Calculated properties

According to rev-vdW-DF2, a neutral selenium monovacancy (site 1 of 3) in Ti2Mo2S5Se3 in No. 156 (supercell of 36 atoms) has a DOS near EF (about ±0.4 eV) of 0.367 states/eV per atom.
At the r2SCAN level, Pt substituting for Fe in Be12Fe in I4/mmm (1 in 4) shows a DOS near EF (about ±0.4 eV) of 0.168 states/eV per atom.
At the HSEsol level, Y2PdGa7 in P-4m2 shows a DOS near EF (about ±0.4 eV) of 0.249 states/eV per atom.
According to HSE06, a gallium-for-germanium substitution (5-fold site) in La3Pd4Ge4 in No. 12 (1 out of 12) has a DOS near EF (about ±0.4 eV) of 0.489 states/eV per atom.
At the r²SCAN+SOC level, a cadmium-for-ruthenium substitution in RuN2 in No. 58 (1 out of 8) shows a DOS near EF (about ±0.4 eV) of 0.343 states/eV per atom.
According to SCAN+rVV10, a tellurium-for-sulfur substitution (site 1 of 2) in Sc4SiS3 in No. 139 (1 out of 12) has a DOS near EF (about ±0.4 eV) of 0.370 states/eV per atom.
At the optPBE-vdW level, Zr3Nb2MoN6 in No. 156 shows a DOS near EF (about ±0.4 eV) of 0.410 states/eV per atom.
At the TM level, LaB2C in No. 166 shows a DOS near EF (about ±0.4 eV) of 0.305 states/eV per atom.
At the HISS level, Ti4VAl2C3 in No. 160 shows a DOS near EF (about ±0.4 eV) of 0.287 states/eV per atom.
According to HSE03, Sn4Sb3Te in No. 65 has a DOS near EF (about ±0.4 eV) of 0.431 states/eV per atom.
At the r2SCAN level, an aluminum-for-chromium substitution in rock-salt CrN in No. 225 (x_Al = 25%) (remark: not the ground state) shows a DOS near EF (about ±0.4 eV) of 0.272 states/eV per atom, an electron spin polarization in an energy window around EF of 82.27 %, a M_tot per cell of 8.941 Bohr magnetons and a highest spin moment of any atom of 2.609 Bohr magnetons.
According to PBEsol, La2Pd2Cu in Immm has a DOS near EF (about ±0.4 eV) of 0.742 states/eV per atom.
According to r2SCAN, Hf substituting for Sc (next to 6 Cl) in Sc7BCl12 in R-3 (1 in 14) has a DOS near EF (about ±0.4 eV) of 0.357 states/eV per atom.
At the r2SCAN level, La4CoBiSb in No. 38 shows a DOS near EF (about ±0.4 eV) of 0.633 states/eV per atom, a GH of 14.64 GPa, a Young's modulus E in the Hill approximation of 39.78 GPa, a maximum phonon frequency at Γ (simulation cell) of 139.0 1/cm, a La4CoBi2–La4CoSb2 mixing energy (Cmmm endmembers as reference) of 0.658 meV per atom and a Hill-averaged Poisson ratio of 0.358.
At the PBEsol level, Ag3Ge in No. 194 shows a DOS near EF (about ±0.4 eV) of 0.288 states/eV per atom.
At the rev-vdW-DF2 level, a hafnium-for-zirconium substitution in Zr6C2N in No. 162 (1 out of 18) (remark: doubtful: the cells may differ in a second way, such as a distortion that only some of them made, so their differences needn't come from the stated change) shows a DOS near EF (about ±0.4 eV) of 0.819 states/eV per atom.